crystal, case, method, remark, result
bare Pt(111), "reaction B2H6 → H* + B2H5* (dissociative adsorption), 1.07 nm² cell", rev-vdW-DF2//r²SCAN+rVV10, not checked against measurements; its electronic state is in doubt; other bonds change too, E_rxn (product vs. separated reactants) -1.76 eV
β-Si3N4(0001) with 6.0 NH2 and 6.0 NH per nm², "etch step (*N)Si(OH)3 + H2O(g) + NH3(g) → *NH + NH3(g) + Si(OH)4(g) (H2O breaking the last Si-N back bond, with NH3 as the proton's relay; once the site has reacted with 2 H2O), 1.50 nm² cell", RPBE//r²SCAN+rVV10, not checked against measurements, ΔE_rxn (separated reactants → separated products) -0.89 eV
the reaction AlF2* → AlF* + F* on Al-terminated Ni2Al3(10-11), -, r²SCAN+rVV10//rev-vdW-DF2, this method puts whole depositions too far uphill, "energy change of the surface reaction, each species adsorbed on its own -0.27 eV"
"Ge(111), with one F on each top Ge atom", "etch step (*Ge)2GeF2 + H(g) → (*Ge)GeHF2 + *Ge• (H• breaking the Ge-Ge back bond; once the site has reacted with 1 F2), 1.25 nm² cell", RPBE//r²SCAN+rVV10, not checked against measurements; an adsorbed atom starts beneath the surface, energy of reaction (infinitely separated reactants to product) -1.38 eV; E(product) − E(separated reactants) at the best site found -1.55 eV
CHCHO* dissociation to CHCO* + H* at the (100) surface of iridium, -, r²SCAN+rVV10//rev-vdW-DF2, not checked against measurements, "energy change of the surface reaction, each species adsorbed on its own -0.15 eV"
the reaction Al(CH3)* → Al* + CH3* on Al/Ni-terminated NiAl(110) precovered with 5.3 Al(CH3) per nm², 0.94 nm² cell, rev-vdW-DF2, this method puts whole depositions too far uphill, "energy change of the surface reaction, each species adsorbed on its own 1.33 eV"
RuCl4 + H → RuCl3 + HCl reaction with all species adsorbed on Al/Ru-terminated RuAl(110), -, optB88-vdW//rev-vdW-DF2, this method puts whole depositions too far uphill, "energy change of the surface reaction, each species adsorbed on its own 1.99 eV"
otherwise clean Si(001)-2×1 with an in-plane strain of +3.0%, "reaction SiH3* → SiH2* + H* (decomposition of an adsorbed fragment; the group's H moves to a surface Si atom that is two bonds from its site) at the two atoms of one dimer (Si-SiH3 and Si-H), 2.51 nm² supercell", rev-vdW-DF2//r²SCAN+rVV10, not checked against measurements; a bare dimer is flat rather than buckled in some state; its electronic state is in doubt; on this stretched face a flat dimer may be lower, reaction energy ΔE 0.72 eV
CH3CH* → CH3C* + H* on Al/Cu-terminated θ-CuAl2(101), -, r²SCAN+rVV10//rev-vdW-DF2, not checked against measurements, "energy change of the surface reaction, each species adsorbed on its own 0.35 eV"
the reaction Hf(NH2)(Cp)* → HfCp(NH)* + H* on Hf/N-terminated HfN(100), -, r²SCAN+rVV10//rev-vdW-DF2, this method puts whole depositions too far uphill, "energy change of the surface reaction, each species adsorbed on its own -0.42 eV"
formation of acac* and Si(CH3)3* from Si(CH3)3(OC(CH3)(CHC(CH3)(O)))* on the (111) surface of nickel, acac: acetylacetonate, r²SCAN+rVV10//rev-vdW-DF2, not checked against measurements, "energy change of the surface reaction, each species adsorbed on its own 0.16 eV"
"monoclinic HfO2(-111) hydroxylated to 2.3 terminal OH/nm² and 2.3 bridging OH/nm², with 2.3 H2O/nm²", "reaction O-H* + Hf(NMe2)4 → O-Hf(NMe2)3* + HNMe2 (first ligand exchange), cell area 1.31 nm²", rev-vdW-DF2//r²SCAN+rVV10, not checked against measurements, ΔE_rxn (separated reactants → separated products) -1.85 eV; E_rxn at the preferred site among those considered (non-interacting reactants to non-interacting products) -2.53 eV; relative energy of the adsorbed product state before desorption (separated reactants = 0) -2.29 eV; energy of desorption of the volatile reaction product 0.44 eV